Simulation summary

compound & space group & system & theory & remark & result \\
\hline
Al2 Ba1 Ga1 Mg1 & F222 & - & DFT (PBEsol) & doubtful: it relaxed to a cell whose proportions differ from the given one's by over 8% & mean density of states in a window of roughly ±0.4 eV centred on E$_{F}$ 0.368 states/eV per atom; highest Γ-point phonon frequency of the simulation cell 333.9 cm⁻¹; enthalpy of mixing ΔH$_{mix}$ from the I$\bar{4}$m2 end members BaMgGa$_{3}$ and BaMgAl$_{3}$ 28.50 meV atom⁻¹ \\
Fe2 La1 O6 Sr1 & Fm$\bar{3}$m & - & DFT (PBEsol) & - & mean density of states in a window of roughly ±0.4 eV centred on E$_{F}$ 0.364 states/eV per atom; electron spin polarization in an energy window around E$_{F}$ -54.40 %; polycrystalline shear modulus in the Voigt-Reuss-Hill approximation 100.4 GPa; VRH Young's modulus 254.5 GPa; highest Γ-point phonon frequency of the simulation cell 594.2 cm⁻¹; largest on-site spin moment 2.598 μ_B \\
Al4 Lu3 Y1 & Im$\bar{3}$m & - & hybrid DFT (HSE06) & - & mean density of states in a window of roughly ±0.4 eV centred on E$_{F}$ 0.355 states/eV per atom; polycrystalline shear modulus in the Voigt-Reuss-Hill approximation 43.68 GPa; VRH Young's modulus 108.2 GPa; highest Γ-point phonon frequency of the simulation cell 284.4 cm⁻¹; enthalpy of mixing ΔH$_{mix}$ from the Pm$\bar{3}$m end members YAl and LuAl 2.812 meV atom⁻¹; Poisson's ratio (Voigt–Reuss–Hill average) 0.239 \\
Al1 Ca2 F8 & C2/m & strained +4.5% in shear between [100] and [010] & hybrid DFT (HSE06) & - & mean density of states in a window of roughly ±0.4 eV centred on E$_{F}$ 0.338 states/eV per atom; strain energy 1.664 meV atom⁻¹; tangential stress 0.943 GPa \\
Au1 Sn1 & Fm$\bar{3}$m & - & DFT (r2SCAN) & doubtful & mean density of states in a window of roughly ±0.4 eV centred on E$_{F}$ 0.498 states/eV per atom \\
CdPb3Se4 & Pm-3m & - & HSEsol & - & mean density of states in a window of roughly ±0.4 eV centred on E$_{F}$ 0.079 states/eV per atom; polycrystalline shear modulus in the Voigt-Reuss-Hill approximation 30.68 GPa; VRH Young's modulus 78.35 GPa; highest Γ-point phonon frequency of the simulation cell 103.4 cm⁻¹; Poisson's ratio (Voigt–Reuss–Hill average) 0.277; longitudinal sound speed in the polycrystalline material 3.500 km s⁻¹ \\
Al3 Nb1 Ta2 Ti3 W3 & Cmm2 & - & hybrid DFT (HSE06) & - & mean density of states in a window of roughly ±0.4 eV centred on E$_{F}$ 0.391 states/eV per atom; enthalpy of mixing ΔH$_{mix}$ from the P4mm end members TiNbWAl and TiTaWAl 0.133 meV atom⁻¹ \\
Au1 Pt1 & P4/mmm & periodic 3/3 multilayer & DFT (r2SCAN) & - & mean density of states in a window of roughly ±0.4 eV centred on E$_{F}$ 0.835 states/eV per atom; isotropically averaged Drude plasma energy 5.785 eV; basal-plane Drude plasma energy ħω_p 6.251 eV; bare c-axis plasma frequency ω$_{p}$,c 4.715 eV; orientation-averaged ρλ product 7.950 10⁻¹⁶ Ω m²; ρ$_{0λ}$ within the basal plane 6.813 10⁻¹⁶ Ω m² \\